Formula; Symmetry; System; Theory; ¹⁷O CQ [MHz]; net spin within the atom's Voronoi cell [electrons]
monoclinic hafnium oxide; P21/c, monoclinic; Rh_Hf, charge +1, spin 1, about C1 symmetry, nucleus: O with 1 Rh at 1.90 Å and 2 Hf at 2.12 Å, 1.9 Å from the atom with the most spin; r2SCAN on HSE06 geometries; -6.24; 0.109